Calculated properties

beta-strontium aluminate (#182) by r²SCAN (remark: without LO-TO splitting) -> highest-frequency Γ mode without LO–TO splitting 1031 cm⁻¹